Computed values

When an O atom (bonded to 1 In and 2 Zn; 2.23 Å from the defect) at an O vacancy holding one H (charge -1; as H on metal; the missing O was bonded to 1 Ga and 3 Zn; nearest metals Ga at 1.7 Å, Zn at 1.8 Å, Zn at 2.1 Å, Ga at 3.7 Å and In at 3.7 Å) in low-density a-InGaZnO4 (ρ = 4.75 g/cm³) is calculated with r2SCAN meta-GGA (remark: such values missed their lab check; a learned potential made the glass; it may ionize in a larger cell; metals trap two of the electrons, and in HSE06 such forms are almost never as stable as charge +1), the ¹⁷O quadrupolar coupling constant C_Q is -2.94 MHz and the EFG asymmetry parameter η is 0.80.